DFT results

## SmPtF7 (P21/c)
r2SCAN meta-GGA results
bulk modulus: 52 GPa

## MnMgSi (P4/nmm, No. 129)
r2SCAN meta-GGA results
calculated band gap: 0.00 eV

## LaAu2S4O16 (C2/m, No. 12)
r2SCAN meta-GGA results
electrons per atom (filled shells, S 3p): 1.2
band centre from the valence band top (filled shells, S 3p): -7.72 eV
electrons per atom (filled shells, O 2p): 4.8
band centre from the valence band top (filled shells, O 2p): -4.55 eV

## Ca2FePt2 (Immm)
r2SCAN meta-GGA results
mean Bader basin volume (Ca): 13.8 Å³
mean Bader basin volume (Fe): 18.3 Å³
mean Bader basin volume (Pt): 29.1 Å³

## LuWO4 (I41/a)
HSE06 hybrid DFT results
calculated least direct gap: 1.81 eV

## MgZr(PO4)2·4H2O (P-1, No. 2)
r2SCAN meta-GGA results
electrons per atom (filled shells, O 2p): 5.1
band centre from the valence band top (filled shells, O 2p): -2.91 eV

## MnCr2V3(PO4)6 (P1)
r²SCAN+U results
mean Bader charge (Mn): 1.64 e
mean Bader charge (Cr): 1.99 e
mean Bader charge (V): 2.14 e
mean Bader charge (P): 3.90 e
mean Bader charge (O): -1.48 e

## CdNi4Tm (F-43m, No. 216)
r2SCAN meta-GGA results
permittivity at 633 nm (ε1): -12
permittivity at 633 nm (ε2): 18

## PuB4O8 (C2/c, No. 15)
r2SCAN meta-GGA results
energy above hull: 6 meV/atom
cohesive energy: 6.68 eV/atom
density: 6.23 g/cm³
formation energy with spin-orbit coupling: -2.786 eV/atom

## TlS2O6F2 (P-3)
r²SCAN+rVV10 results
mean electron mass: 14.00 m_e

## InBi2K3S6 (C2/m, No. 12)
r²SCAN+rVV10 results
quadrupole coupling size (In): 23.9 MHz
highest NQR line (In): 3.96 MHz

## Cr3Ba5O12F (P63, No. 173)
r²SCAN+U results
nearest neighbours (Cr–O): 1.69 Å
nearest neighbours (Ba–F): 2.59 Å
nearest neighbours (Ba–O): 2.66 Å

## AuK4ICl2 (P2/m, No. 10)
r²SCAN+rVV10 results
energy of formation: -1.58 eV/atom

## Al3Tl2RbF12 (R-3m, No. 166)
r2SCAN meta-GGA results
electrons per atom (filled shells, Rb 4p): 5.9
band centre from the valence band top (filled shells, Rb 4p): -6.92 eV
electrons per atom (filled shells, Tl 6s): 1.9
band centre from the valence band top (filled shells, Tl 6s): -0.98 eV
electrons per atom (filled shells, Tl 6p): 0.4
band centre from the valence band top (filled shells, Tl 6p): -2.26 eV

## Ba2S (P42/mnm, No. 136)
r²SCAN+rVV10 results
nearest neighbours (Ba–S): 3.13 Å

## PtV2Ti (Ama2, No. 40)
r2SCAN meta-GGA results
remark: metallic, and in good metals electrons carry most of the heat
bulk over shear modulus: 1.84
longitudinal sound speed: 5.74 km/s
transverse sound speed: 3.22 km/s
mean sound speed: 3.59 km/s
Debye temperature: 439 K
minimum lattice thermal conductivity: 1.1 W/(m K)